According to HSE06 on r2SCAN geometries, an O atom (bonded to 1 Ga and 2 Zn; 3.54 Å from the defect) at interstitial H (charge +1; as a hydroxyl; nearest metals Ga at 2.4 Å, Ga at 2.5 Å, Zn at 2.9 Å, Zn at 3.1 Å and Ga at 3.2 Å) in amorphous InGaZnO4 of low density (5.24 g/cm³) (remark: such values missed their lab check; a learned potential made the glass) has a quadrupole coupling C_Q of ¹⁷O of -5.01 MHz.